| crystal | system | theory | remark | Al 2p3/2 binding energy (referenced to the vacuum level of the adsorbate-free surface, calibrated to one measured line) [eV] |
|---|---|---|---|---|
| clean α-Al2O3(0001) slab | surface Al atom (bonded to 5 O; 1.5 Å below the adsorbate-free surface's top heavy atom; one of 2 alike) beside the adsorbed product of the step HfCl3* → HfCl2* + Cl* (earlier: HfCl4 dissociates at its bond to Cl), adsorption density 0.73 nm⁻² | HSE06 ΔSCF on r2SCAN+rVV10 geometries | its lab check passed, but had no case like this; its calibration, in a metal, may not carry over; the product may have lower forms | 78.80 |